At the PBE0-D3(BJ)/SMD//B3LYP-D4 level, the breaking of the silicon–oxygen bond of Si(OH)3–OB(OH)2, a molecular model of borosilicate glass, by the F⁻ anion in water (3 additional explicit H₂O, etchant at 1 mol L⁻¹, associative reaction path) (remark: this method missed its lab check) shows a largest free energy barrier at 25 °C measured from the reactants or any preceding minimum of 47.4 kJ/mol and a log10 of the Eyring rate constant per bond (s⁻¹) at 25 °C and 1 M etchant of 4.5.